- nevskite (BiSe), (0001) surface plane: r2SCAN+rVV10 work function 4.90 eV
- Ba7B4Se13 [C2/c]: the study of doping limits (r2SCAN+rVV10, against HSE06's band edges) n-type doping limit below the conduction-band bottom 0.68 eV, p-type doping limit above the valence-band top -0.10 eV, higher doping limit 0.68 eV
- Ba2ErBiO6 [C2/m], Cr dopant on a Bi site: r2SCAN, against HSE06's band edges (remark: 4f levels left out) defect's donor level, below the conduction-band bottom 1.96 eV, defect's acceptor level, above the valence-band top 2.15 eV, defect's deepest level, from the nearer band edge 1.70 eV
- 3C-SiC: r2SCAN formation energy -0.29 eV per atom [measured: formation enthalpy = -65.3 kJ/mol (cubic, beta, 298.15 K)]